We ran DFT (r2SCAN) on Ni3InGa2 (P6/mmm, No. 191) and found that its shear modulus μ is 72.7 GPa, its Young's modulus E is 185 GPa, its Poisson ratio (ν) is 0.27, its density is 8.06 g cm⁻³, its bulk modulus (K) is 137 GPa and its universal anisotropy is 0.12. When Sc2Rh4Ir2C (I4/mmm, No. 139) is calculated with DFT (r2SCAN) (remark: metallic, and in good metals electrons carry most of the heat), the K/G is 2.03, the compressional wave velocity is 5.81 km/s, the transverse sound velocity is 3.17 km/s, the average sound velocity is 3.53 km/s, the Debye temperature θ_D is 437 K and the κ_min is 1.2 W/m-K. We ran DFT (r2SCAN) on Ba2MgZn3In4 (P-4m2, No. 115) and found that its unscreened free-electron (Drude) plasma energy is 4.96 eV, its minimum unscreened plasma energy over polarizations is 4.70 eV, its lowest bulk plasmon energy is 10.54 eV, its plasmonic figure of merit −ε′/ε″ at 633 nm is 0.14, its total solar absorptance of an opaque surface is 40 % and its daylight transmission at 10 nm thickness is 25 %. We ran r2SCAN+rVV10 on PdSb4 (P21/c, No. 14) and found that its reflectance (λ = 450 nm) is 55 %, its reflectance (λ = 550 nm) is 55 %, its reflectance (λ = 633 nm) is 57 % and its reflectance (λ = 650 nm) is 57 %. We ran DFT (r2SCAN) on Na3H5Se4O16 (P-1, No. 2) and found that its C11 is 37.7 GPa, its C12 is 16.1 GPa, its C13 is 13.1 GPa, its C22 is 59.5 GPa, its C23 is 16.5 GPa and its C33 is 43.4 GPa. We ran DFT (r2SCAN) on CuTiS2 (R3m, No. 160) and found that its electronic DOS at the Fermi energy is 0.27 per eV per atom. When elpasolite (K2NaAlF6) is calculated with DFT (r2SCAN), the C11 is 107 GPa, the C12 is 28.2 GPa and the C44 is 30.4 GPa. When Ba3CaNi (Pm-3m, No. 221) is calculated with DFT (r2SCAN), the real part of the relative permittivity at 633 nm is -7.1 and the imaginary part of the relative permittivity at 633 nm is 10.